Computed values

formula  symmetry  system  functional  remark  result
cubic ordered FeSi₀.₂₅Ge₀.₇₅  Im-3m  -  DFT-LDA  doubtful  electronic density of states near the Fermi level (within about 0.2 eV) 0.403 states/eV per atom
SrCa3Rh2Ag2N2  Fmmm  -  HSE12s  -  electronic density of states near the Fermi level (within about 0.2 eV) 0.352 states/eV per atom; polycrystalline shear modulus in the Voigt-Reuss-Hill approximation 39.89 GPa; Young's modulus (Voigt–Reuss–Hill average) 101.6 GPa; Voigt-Reuss-Hill Poisson ratio ν_VRH 0.273; polycrystalline P-wave velocity 4.858 km s⁻¹; polycrystalline transverse sound velocity 2.713 km s⁻¹
Pt2Mg3  P-3m1  -  HSE12s  -  electronic density of states near the Fermi level (within about 0.2 eV) 0.311 states/eV per atom; polycrystalline shear modulus in the Voigt-Reuss-Hill approximation 36.50 GPa; Young's modulus (Voigt–Reuss–Hill average) 96.53 GPa; C11 135.8 GPa; C12 69.74 GPa; C13 60.36 GPa
orthorhombic Pt₃Au  Cmmm  -  DFT-LDA  -  electronic density of states near the Fermi level (within about 0.2 eV) 1.145 states/eV per atom; average Fermi velocity 4.010 10⁵ m/s
tetragonal YCuZnAl₂  I4mm  -  WC  -  electronic density of states near the Fermi level (within about 0.2 eV) 0.395 states/eV per atom
La2Fe2CoPtB4  C222  -0.75% uniaxial strain along [001]  HSE  -  electronic density of states near the Fermi level (within about 0.2 eV) 0.271 states/eV per atom; energy relative to the unstrained structure 0.807 meV/atom; uniaxial stress (tension positive) -2.497 GPa
Pt2Ni3Si4  P3m1  -  r²SCAN  -  electronic density of states near the Fermi level (within about 0.2 eV) 0.451 states/eV per atom
orthorhombic Ti₃MoCN  Amm2  -  HSE  -  electronic density of states near the Fermi level (within about 0.2 eV) 0.374 states/eV per atom
hexagonal HfSe  P6₃/mmc  -  r²SCAN  -  electronic density of states near the Fermi level (within about 0.2 eV) 0.302 states/eV per atom; polycrystalline shear modulus in the Voigt-Reuss-Hill approximation 88.09 GPa; Young's modulus (Voigt–Reuss–Hill average) 217.5 GPa; C11 211.9 GPa; C12 94.10 GPa; C13 90.14 GPa
tetragonal MgZr₂Mo  P4/mmm  +2.25% uniaxial strain along [001]  SOGGA11  doubtful: it relaxed to a cell whose proportions differ from the given one's by over 8%  electronic density of states near the Fermi level (within about 0.2 eV) 1.039 states/eV per atom; average Fermi velocity 2.626 10⁵ m/s; energy relative to the unstrained structure 0.437 meV/atom; uniaxial stress (tension positive) 0.361 GPa
MnP-type ZrTe  Pnma  +1.5% shear strain between [010] and [001]  SCAN  -  electronic density of states near the Fermi level (within about 0.2 eV) 0.395 states/eV per atom
AuSnBi  I4mm  on the lattice of AgSnBi  r2SCAN+rVV10  doubtful  electronic density of states near the Fermi level (within about 0.2 eV) 0.466 states/eV per atom; average Fermi velocity 7.836 10⁵ m/s
orthorhombic NbPdSi  Imma  -  GGA-PBEsol  -  electronic density of states near the Fermi level (within about 0.2 eV) 0.555 states/eV per atom
tetragonal VCoGe₂  P4/nmm  -1% biaxial strain in the (001) plane  HISS  -  electronic density of states near the Fermi level (within about 0.2 eV) 0.276 states/eV per atom
orthorhombic HfRh₅  Cmmm  -1% biaxial strain in the (001) plane  HSE  -  electronic density of states near the Fermi level (within about 0.2 eV) 0.698 states/eV per atom; energy relative to the unstrained structure 3.764 meV/atom; average of the two in-plane principal stresses (tension taken as positive) -4.240 GPa
3R-tantalum(IV) sulfide  -  +1% uniaxial strain along [1-100]  rev-vdW-DF2  -  electronic density of states near the Fermi level (within about 0.2 eV) 0.787 states/eV per atom; average Fermi velocity 2.583 10⁵ m/s; energy relative to the unstrained structure 1.014 meV/atom; uniaxial stress (tension positive) 1.726 GPa
rhombohedral MgTi₂C  R-3m  +1.8% shear strain between [11-20] and [0001]  r²SCAN  -  electronic density of states near the Fermi level (within about 0.2 eV) 0.499 states/eV per atom; average Fermi velocity 3.019 10⁵ m/s; energy relative to the unstrained structure -0.058 meV/atom; shear stress component 0.126 GPa
CaLaCu2Si4  Amm2  -  N12  -  electronic density of states near the Fermi level (within about 0.2 eV) 0.303 states/eV per atom
tetragonal TiFe₂Zn  P4/mmm  -  r2SCAN+rVV10  doubtful  electronic density of states near the Fermi level (within about 0.2 eV) 0.664 states/eV per atom; average Fermi velocity 2.844 10⁵ m/s; spin polarization near the Fermi level -58.34 %; largest single-site spin moment (m_max) 2.392 μB
orthorhombic Co₂Ni₂Cu₃  Imm2  at 4 GPa  optB88-vdW  -  electronic density of states near the Fermi level (within about 0.2 eV) 1.056 states/eV per atom; spin polarization near the Fermi level -67.54 %; largest single-site spin moment (m_max) 1.518 μB
tetragonal CdYPd₅AsP  P4mm  -  r2SCAN-L  -  electronic density of states near the Fermi level (within about 0.2 eV) 0.262 states/eV per atom
tetragonal TaMoCo₅Ni  P4/mmm  -  r2SCAN+rVV10  -  electronic density of states near the Fermi level (within about 0.2 eV) 0.361 states/eV per atom; spin polarization near the Fermi level -47.66 %; largest single-site spin moment (m_max) 0.577 μB
cubic TiNi₄Au  F-43m  at 2.5 GPa  SCAN  -  electronic density of states near the Fermi level (within about 0.2 eV) 0.606 states/eV per atom
cubic Co₃Ga  Pm-3m  -  WC  -  electronic density of states near the Fermi level (within about 0.2 eV) 1.611 states/eV per atom; average Fermi velocity 1.496 10⁵ m/s; spin polarization near the Fermi level -82.14 %; largest single-site spin moment (m_max) 1.331 μB; magnetocrystalline anisotropy energy (positive for an easy axis) 0.000 meV/atom; magnetocrystalline anisotropy energy density (positive for an easy axis) 0.000 MJ/m³
orthorhombic Mo₄Au  Fmmm  -  OFR2  -  electronic density of states near the Fermi level (within about 0.2 eV) 0.635 states/eV per atom
W4Ru3Co  I4/mmm  -  r²SCAN  -  electronic density of states near the Fermi level (within about 0.2 eV) 0.876 states/eV per atom
tetragonal MgPt₅P  P4/mmm  -  optB86b-vdW  -  electronic density of states near the Fermi level (within about 0.2 eV) 0.433 states/eV per atom
LaAuAl  C2/m  -  r²SCAN  -  electronic density of states near the Fermi level (within about 0.2 eV) 0.566 states/eV per atom; polycrystalline shear modulus in the Voigt-Reuss-Hill approximation 21.80 GPa; Young's modulus (Voigt–Reuss–Hill average) 58.90 GPa; Voigt-Reuss-Hill Poisson ratio ν_VRH 0.351; polycrystalline P-wave velocity 3.460 km s⁻¹; polycrystalline transverse sound velocity 1.659 km s⁻¹
Nb5VRhNi  Pmm2  -  GGA-PBEsol  -  electronic density of states near the Fermi level (within about 0.2 eV) 0.919 states/eV per atom
SrNiRuGe2  I-4m2  +1.6% biaxial strain in the (100) plane  WC  -  electronic density of states near the Fermi level (within about 0.2 eV) 0.379 states/eV per atom
tetragonal LaAu₂Li₂  I4/mmm  -  HISS+SOC  -  electronic density of states near the Fermi level (within about 0.2 eV) 0.387 states/eV per atom
tetragonal PdPtNiGa  P4/nmm  -  PBEsol+SOC  -  electronic density of states near the Fermi level (within about 0.2 eV) 0.829 states/eV per atom